## C18H9BBrF2N3 [P-1]
r2SCAN+rVV10 results
V/N: 10.4 Å³ per atom